## gaseous VCl3(OtBu), name: (tert-butoxo)trichlorovanadium
G0W0@ωB97X-D3(BJ)//ωB97X-D3(BJ) results
remark: not checked against measurements
binding energy of occupied level 7, counted from the highest, with levels of like energy grouped: 12.5 eV
binding energy of occupied level 8, counted from the highest, with levels of like energy grouped: 12.7 eV
binding energy of occupied level 9, counted from the highest, with levels of like energy grouped: 12.9 eV
binding energy of occupied level 10, counted from the highest, with levels of like energy grouped: 13.3 eV
binding energy of occupied level 11, counted from the highest, with levels of like energy grouped: 13.4 eV
binding energy of occupied level 12, counted from the highest, with levels of like energy grouped: 13.4 eV

## gaseous AsFCl2, name: dichlorofluoroarsine
G0W0@ωB97X-D3(BJ)//ωB97X-D3(BJ) results
binding energy of occupied level 7, counted from the highest, with levels of like energy grouped: 16.0 eV
binding energy of occupied level 8, counted from the highest, with levels of like energy grouped: 16.3 eV